We ran HSE06 on r2SCAN geometries on an O atom (bonded to 3 Ga; 3.95 Å from the defect) at interstitial H (charge +1; as a hydroxyl; nearest metals Ga at 2.5 Å, Ga at 2.6 Å, Ga at 2.6 Å, Ga at 3.2 Å and Ga at 3.3 Å) in Ga₂O₃ with an amorphous structure (remark: such values missed their lab check; a learned potential made the glass) and found that its C_Q(¹⁷O) is 5.11 MHz. We ran LDA on polar orthorhombic HfO₂ (space group 29) with cation-site Mn at 6.25% and compensating O vacancies on 3.12% of the O sublattice (fully relaxed Hf₃₀Mn₂O₆₂ supercell, one special quasi-random structure) (remark: not checked against measurements) and found that its mean electronic dielectric constant is 5.21. We ran transition-state theory on HSE06-D3(BJ)//r2SCAN+rVV10 on the reaction N-H* + Ru(tmm)(CO)3 → N-Ru(CO)3(tmm·H)* (Ru(tmm)(CO)3 = tricarbonyl(trimethylenemethane)ruthenium) on NH₂/OH/NH-terminated amorphous Si₂N₂O (1.7, 3.4 and 3.4 groups/nm², respectively) (cell footprint 1.18 nm², gas pressure set to 10 Pa) (remark: r2SCAN+rVV10 missed its lab check on sticking probabilities; a lower path may exist; its edge-sharing tetrahedra may be unusually reactive; one patch of a glass that a learned potential made; the slab has a lower form; with estimated vibrations) and found that its log10 of the rate constant from the adsorbed state in s⁻¹ at 250 °C is -2.3. When a Cl atom (bonded to Hf; accepting an H bond from O; Cl-Hf 2.47 Å; one of 2 alike) of intact adsorbed HfCl4 on amorphous Al₂O₃ with 7.2 OH groups/nm² (areal coverage of 0.90 per square nanometer) is calculated with HSE06 ΔSCF on r2SCAN+rVV10 geometries (remark: its lab check passed, but had no case like this; one small patch, and a learned potential made the glass; the surface is metastable, as it has a lower form; a bond of the surface opens), the chlorine 2p3/2 ionisation energy referred to the adsorbate-free surface's vacuum level after calibration against a single measured line is 202.89 eV. We ran LAK ΔSCF on r2SCAN geometries on a Ga atom (with a share of the trapped electrons; neighbours O at 1.84, 1.91 and 1.91 Å; nearest metal In at 2.64 Å; 1.71 Å from the defect) at an O vacancy holding one H (charge -1; as H on metal; the missing O was bonded to 1 In, 1 Ga and 1 Zn; nearest metals In at 1.6 Å, Ga at 1.7 Å, Zn at 2.5 Å, Zn at 2.7 Å and Ga at 3.7 Å) in amorphous InGaZnO4 (remark: not checked against measurements; a learned potential made the glass; metals trap two of the electrons, and in HSE06 such forms are almost never as stable as charge +1; without the cell's charged background, about 0.2 eV higher per unit of positive charge) and found that its Ga 2p core-level shift (CLS) from the mean Ga binding energy in the pristine film is -0.16 eV. When the exchange of a solute Ru atom with a neighboring Cu vacancy in cubic Cu [No. 225] (migration path of 2.53 Å, initial-to-final site vector (0, 0.5, 0.5) in crystal coordinates) is calculated with GGA-PBEsol (remark: not checked against measurements; not relaxed in its magnetic state), the migration barrier is 1.10 eV. When gaseous BBr3 (name: boron tribromide) is calculated with ωB97M-V//ωB97X-D3(BJ) (remark: not checked against measurements), the vertical EA is 0.26 eV, the adiabatic electron affinity (AEA) is 0.79 eV and the anion vertical detachment energy is 1.84 eV. We ran PW6B95-D3(BJ)//ωB97X-D3(BJ) on the reaction GaF₃(g) + SiH₄(g) → Ga(SiH₃)F₂(g) + HF(g) (remark: not checked against measurements) and found that its enthalpic barrier at 298 K from infinitely separated reactants along the singlet reaction path is 108.2 kJ mol⁻¹. We ran CCSD(T)//ωB97X-D3(BJ) on the gas-phase ion-pair formation e⁻ + Sb(OMe)2 → Sb(OMe)⁻ + OCH3⁺ (rearranged) + e⁻ (remark: not checked against measurements) and found that its thermodynamic threshold (T = 0 K) is 8.89 eV. When the isolated neutral Co–Re diatomic system (lowest-energy electronic solution found, head-on encounter, energy as ECM) is calculated with scalar-relativistic MP2 (remark: not checked against measurements; lacks spin-orbit coupling, which matters here; less sure, as one determinant describes the pair poorly; far from CCSD(T), as second order isn't enough), the r_min(E = 3 eV) is 1.534 Å. We ran PBEsol ΔSCF on r2SCAN+rVV10 geometries on an N atom (in C6H18N3Sn; bonded to 2 C and Sn) of reacted Sn(NMe2)4 (split into C6H18N3Sn (on Rh) and C2H6N (on Rh)) on clean Rh(111) (areal coverage of 1.01 per square nanometer) (remark: its lab check passed, but had no case like this; other products may be lower; the hole is probably overscreened in this small cell; a charge-transfer final state, so the main line may lie higher) and found that its binding energy of the N 1s photoemission line (zero at the Fermi level, calibrated using one measured line) is 398.09 eV. When single Rh atom on freestanding pristine monolayer MoS₂ in the 1H phase is calculated with HSE06+rVV10 on r2SCAN+rVV10 geometries (remark: not checked against measurements), the through-sheet diffusion barrier from where the atom lands is 3.83 eV. When the reaction SiHOC(CH3)(CHC(CH3)(O))* → SiOC(CH3)(CHC(CH3)(O))* + H* on Si-terminated MnP-type RhSi(011) (axes b < a < c) is calculated with rev-vdW-DF2 (remark: this method missed its lab check), the activation energy (Ea) relative to the adsorbed reactant state is 0.82 eV. We ran GGA-PBEsol on w-GaN:Dy with Dy at 33.3% of cation sites (zero stress, one Ga₃₂Dy₁₆N₄₈ special quasirandom structure (SQS), single-domain) (remark: not checked against measurements) and found that its elastic tensor component C11 is 226 GPa, its elastic tensor component C12 is 122 GPa, its elastic tensor component C13 is 114 GPa, its elastic tensor component C33 is 208 GPa and its elastic tensor component C44 is 59 GPa. We ran HSE on Nb_Hf in monoclinic HfO₂ (charge state +1) and found that its on-site spring constant k_min of niobium in the most compliant direction is 29.1 eV/Å², its intermediate principal on-site spring constant k_mid of niobium is 29.4 eV/Å² and its on-site IFC of Nb (stiffest axis) is 30.8 eV/Å². When Al on Si's site next to a vacancy of Si in diamond cubic Si [Fd-3m] (charge 0, spin 1/2, about C2h symmetry) is calculated with HSE (remark: sensitive to the k-mesh), the total spin-up minus spin-down population of the Al atoms is 0.01 electrons and the total spin-up minus spin-down population of the Si atoms is 0.99 electrons. We ran GGA-PBEsol on GaN in the NaCl (B1) structure with 12.5% titanium on the metal sites and compensating metal vacancies on 4.17% of them (fully relaxed Ga₄₀Ti₆N₄₈ supercell, one special quasi-random structure) (remark: not checked against measurements) and found that its unit-cell dimension a is 4.224 Å. When interstitial C at the coincidence interface of C54 TiSi2(001) with two sheets of graphene (most stable interstitial site, one solute atom per 0.59 nm², matched at 1:4 surface cells, rotated by 0.1°, graphene strained by -2.8% and -3.4%, with a the shortest axis and c the longest) is calculated with r2SCAN+rVV10 (remark: not checked against measurements; an idealized interface, with no sites tried inside the graphene), the segregation energy referenced to an interstitial site in bulk TiSi₂ (negative values favor segregation) is -1.57 eV. We ran binary-encounter-Bethe (BEB) theory on Hartree-Fock orbitals with an ωB97M-V threshold on gaseous Ru(dmae)2 (name: bis(2-dimethylaminoethoxo)ruthenium) (remark: not checked against measurements; Hartree-Fock's electronic state may differ from DFT's; a ground state's spin is unsure) and found that its peak total electron-impact ionisation cross-section is 34.3 Å² and its electron energy at the ionization cross section maximum is 80 eV. When an In atom (bonded to 6 O at 2.09 to 2.61 Å) in amorphous mixed oxide of indium, gallium and zinc in the atomic proportions 2:1:1 (non-defective cell, melt-quench realization 2) is calculated with r2SCAN with semicore states (remark: such values missed their lab check, which had only other elements; a learned potential made the glass), the ¹¹⁵In NQCC (C_Q) is 170 MHz. When Co at the Σ7 (321)[-111] symmetric tilt grain boundary in bcc W (substituting for W, 1.06 solute atoms per nm²) is calculated with PBEsol + Landauer transport (remark: the same calculation in r2SCAN missed its lab check on pure metals' clean boundaries; what a magnetic solute adds depends strongly on the functional; the functionals differ on the solute's moment; may not be converged; its magnetic state is unsure), the spin-resolved specific resistance (spin up) is 2.31 fΩ m² and the specific resistance of the spin-down channel is 2.31 fΩ m². When the CF₃⁻ + OCH₃ channel of dissociative attachment to CF₃OCH₃ in the gas phase (parent molecule: methyl trifluoromethyl ether) is calculated with CCSD(T)//ωB97X-D3(BJ) (remark: not checked against measurements), the thermodynamic threshold (T = 0 K) is 2.74 eV. We ran a mean-field microkinetic model on RPBE//rev-vdW-DF2 (worse than guessing on published processes) on thermal ALD of Ni2Si on Ni-terminated δ-Ni2Si(100) (axes b < a < c) from Ni(iPr-amd)2, then SiCl4, then H2 (doses: 10 Pa for 2 s then 100 Pa for 10 s then 100 Pa for 10 s, with 5 s purges, iPr-amd: N,N'-diisopropylacetamidinate) (remark: this model missed its lab check; growth from the precursor alone may be false; the model has no sink for the precursor's carbon, so any that stays limits growth; no growth of Ni2Si; that may be false, as this functional puts deposition too far uphill) and found that its net growth per cycle (GPC) of Ni at 400 °C is 0.00 atoms/nm² and its net growth per cycle (GPC) of Si at 400 °C is 0.00 atoms/nm². When the isolated neutral Sb–Te diatomic system (lowest state found, referenced to the free atoms) is calculated with scalar-relativistic LDA (remark: not checked against measurements), the interaction potential at an internuclear distance of 2.4 Å is -3.808 eV. When SiCl₂I₂(ads) → SiClI₂(ads) + Cl(ads) on Si-terminated TaSi₂(101̄2) is calculated with optB88-vdW//rev-vdW-DF2 (remark: the same calculation in rev-vdW-DF2 missed its lab check), the activation energy (Ea) relative to the adsorbed reactant state is 0.34 eV and the TS energy vs. gas-phase reactant is -0.31 eV. When a Zn atom (bonded to 3 O and 1 H; to 4 O without the defect; 2.12 Å from the defect) at an O vacancy holding one H (charge +1; as H on metal; the missing O was bonded to 1 Ga and 3 Zn; nearest metals Zn at 1.5 Å, Zn at 2.1 Å, Zn at 2.1 Å, Ga at 2.4 Å and Zn at 3.4 Å) in amorphous gallium zinc oxide with an atomic Ga:Zn ratio of 1:5 is calculated with HSE06 on r2SCAN geometries (remark: such values missed their lab check; a learned potential made the glass), the ⁶⁷Zn quadrupole coupling constant (C_Q) is 41.7 MHz. We ran r2SCAN+rVV10 on Sr-doped monoclinic Hf₀.₅Zr₀.₅O₂ (P21/c) with Sr on 3.12% of cation sites and charge-compensating vacancies on 1.56% of O sites (epitaxially strained to the (001) plane of the polar phase at +2% biaxial strain, in its own lowest-energy orientation, single Zr₁₆Hf₁₅SrO₆₃ SQS) and found that its density is 7.741 g/cm³ and its effective infrared-active mode frequency is 341 cm^-1. We ran ωB97X-D3(BJ) on gaseous nacnac⁺ (singlet, rearranged, cation of: the neutral radical of the N,N'-dimethyl-2,4-pentanediiminato ligand) and found that its net charge on each N atom from Hirshfeld population analysis is 0.03 e. We ran PBE0-D3(BJ)//ωB97X-D3(BJ) on the gas-phase ligand exchange SiCl4 + SiH2Cl2 → SiHCl3 + SiHCl3 (remark: not checked against measurements) and found that its enthalpic barrier at 298 K from infinitely separated reactants along the singlet reaction path is 164.7 kJ mol⁻¹. We ran RPBE//r2SCAN+rVV10 on the reaction HF(g) → HF(surface, split or whole) on rearranged form of fluorinated wurtzite ZnO(10-10), with F, after adsorbing 4.5 HF per nm² (1.34 nm² cell) (remark: not checked against measurements; a rebuilt layer, which a real surface needn't reach) and found that its average ΔE of reaction over the coverage range from zero to the present coverage is -0.40 eV and its average reaction energy from 3.0 per nm² to this coverage is -0.20 eV. When tetragonal (P42/nmc) ZrO2 with Ce on 6.25% of the cation sites (clamped to the polar phase's (001) plane at -3% biaxial strain, in its own lowest orientation, one quasi-random Zr30Ce2O64 cell) is calculated with r2SCAN+rVV10, the Q_Bader(Ce), mean is 2.41 e, the Q_Bader(Zr), mean is 2.69 e and the Q_Bader(O), mean is -1.34 e. When the (Cl_C + Hᵢ) complex in 4H-SiC (4H polytype, charge +1, spin 1/2, on the quasi-cubic site of C, about C1 symmetry, nucleus: Si with 4 C at 1.87 to 1.90 Å, 3.31 Å from the atom with the most spin) is calculated with DD-PBE0 on HSE06 geometries, the spin density integrated over the atom's Voronoi cell is 0.018 electrons.